Calculated properties

formula & symmetry & method & distance to the next valence band [eV] \\
\hline
Chevrel-phase ThMo6S8 & - & DFT (r2SCAN) & 0.17 \\
Cu6SnWS8 & F-43m & DFT (r2SCAN) & 0.00 \\
AgReO4 & Pmn21 & DFT (r2SCAN) & 0.21 \\
tetragonal RbBaPaO4 & I4mm, no. 107 & DFT (r2SCAN) & 0.19 \\
Rb2Na3I5 & C2/m & r2SCAN+rVV10 & 0.06 \\
orthorhombic Y2InO4Br & Cmcm, no. 63 & DFT (r2SCAN) & 0.00 \\
monoclinic NaVTeO5 & P21/c, no. 14 & DFT (r2SCAN) & 0.00 \\
PS3F & Pc & r2SCAN+rVV10 & 0.00 \\
cubic RbLi3Cd4F12 & Im-3, no. 204 & DFT (r2SCAN) & 0.00 \\
BaSeO4 & I41/a & DFT (r2SCAN) & 0.05 \\
monoclinic KSr2SbCl8 & P2/m, no. 10 & r2SCAN+rVV10 & 0.75 \\
C13H13AgN2O2S & P-1 & r2SCAN+rVV10 & 0.61 \\
monoclinic Ga2Ti2O7 & P21/c, no. 14 & DFT (r2SCAN) & 0.17 \\
K2ZrCl4F2 & C2/m & r2SCAN+rVV10 & 0.23 \\
cubic PbCd6O8 & Fm-3m, no. 225 & DFT (r2SCAN) & 0.00 \\
monoclinic Sr2TbPaS6 & P21/c, no. 14 & r2SCAN+rVV10 & 0.00 \\
rhombohedral Na4Er3InO8 & R-3m, no. 166 & DFT (r2SCAN) & 0.00 \\
orthorhombic BaSiO3 & - & DFT (r2SCAN) & 0.00 \\
rhombohedral BaSnO3 & R-3, no. 148 & DFT (r2SCAN) & 0.00 \\
orthorhombic Sr2SiSe4 & Pnma, no. 62 & r2SCAN+rVV10 & 0.00 \\
monoclinic Cs2NbF7 & C2/c, no. 15 & DFT (r2SCAN) & 0.00 \\
nowackiite (Cu6Zn3As4S12) & - & DFT (r2SCAN) & 0.00 \\
monoclinic SeBrCl3 & Cc, no. 9 & r2SCAN+rVV10 & 0.09 \\
triclinic C19H17NO2 & P-1, no. 2 & r2SCAN+rVV10 & 0.07 \\
orthorhombic YCuSnTeSe2 & Cmcm, no. 63 & r2SCAN+rVV10 & 0.35 \\
C15H15O2RuS & P-1 & r2SCAN+rVV10 & 0.75 \\
orthorhombic TlAgTe & Pnma, no. 62 & r2SCAN+rVV10 & 0.10 \\
Y3PO3 & C2/m & DFT (r2SCAN) & 0.04 \\
tetragonal Tl2PtI4 & P4/mmm, no. 123 & r2SCAN+rVV10 & 0.17 \\
RbAgBr6 & P-1 & r2SCAN+rVV10 & 0.41 \\
C10H17NO3S & P-1 & r2SCAN+rVV10 & 0.15 \\
monoclinic SrPb2CdCl8 & P2/m, no. 10 & r2SCAN+rVV10 & 0.23 \\